second intermediate in the aqueous cleavage of the Si-O bond of Si(OH)2F-OSiH3 (a cluster model of SiO2) by acid hydrolysis with H3O⁺, 4 further explicit waters, etchant at 1 mol/L, associative path; at this point: adduct by B3LYP-D4/C-PCM => length of the Si–O bond to the leaving group 1.662 Å